When gaseous GeMe3Br is calculated with PBE0-D3(BJ), the dipole moment is 2.99 D, the HOMO energy is -7.69 eV, the calculated HOMO-LUMO gap is 7.28 eV, the zero-point energy is 291.5 kJ/mol, the standard entropy at 298 K is 392 J/(mol K) and the harmonic wavenumber of the strongest infrared band is 850 cm-1.
When the gas-phase dissociative ionization e⁻ + AlCl2(OtBu) → AlCl(OtBu)⁺ (rearranged) + Cl + 2 e⁻ is calculated with ωB97M-V//ωB97X-D3(BJ) (remark: not checked against measurements), the thermochemical threshold energy at 0 K is 11.96 eV.
When the (H<sub>i</sub> + V<sub>N</sub>) complex in h-BN (at the measured lattice, charge -1, spin 1/2, about Cs symmetry, nucleus: B with 3 N at 1.42 to 1.46 Å, 2.62 Å from the atom with the most spin, mean of 2 alike) is calculated with HSE06 hybrid DFT (remark: in a test radical the isotropic part was over 25% off the all-electron value), the principal ¹¹B hyperfine value (smallest in size) is -0.21 MHz, the principal ¹¹B hyperfine value (middle in size) is 0.94 MHz, the principal ¹¹B hyperfine value (largest in size) is 3.76 MHz and the core-polarization part of the isotropic ¹¹B hyperfine coupling is -1.99 MHz.
We ran B2GP-PLYP-D3(BJ)//ωB97X-D3(BJ) on the gas-phase electron-impact dissociative ionization P(SiH<sub>3</sub>)<sub>3</sub> + e⁻ → P(SiH<sub>3</sub>)<sub>2</sub>⁺ (rearranged) + SiH<sub>3</sub> + 2e⁻ (remark: not checked against measurements) and found that its thermochemical threshold energy at 0 K is 10.44 eV.